Al₂Na in Imma, orthorhombic by r²SCAN, harmonic → lowest zone-center optical phonon frequency from r2SCAN (imaginary modes shown as negative) 130 cm-1, highest zone-centre mode frequency from r²SCAN, neglecting LO–TO splitting 315 cm-1, ω_min at cell-doubling q-points (r2SCAN, negative if imaginary) -53 cm-1, largest imaginary phonon frequency (r2SCAN, given as negative, 0 if none) -53 cm-1, maximum phonon wavenumber at the r2SCAN level 315 cm-1
TcLiN₂ in P6₃/mmc, hexagonal by r2SCAN meta-GGA → ΔH_f -0.58 eV/atom